1. short-circuited W(110)/Hf0.5Zr0.5O2(001)/W(110) capacitor with a polar Pca2_1 film, 8 cation planes thick, ordered alloy, bcc W strained to fit the film, abrupt single-domain model, polarization counted from cubic fluorite, with 1 O added for each outermost cation at its top interface, polarized toward the top interface, planes counted from the interface that the polarization points away from: r2SCAN+rVV10 (remark: not checked against measurements) N(EF) in cation plane 7 0.0029 per eV per cation, N(EF) in cation plane 8 0.055 per eV per cation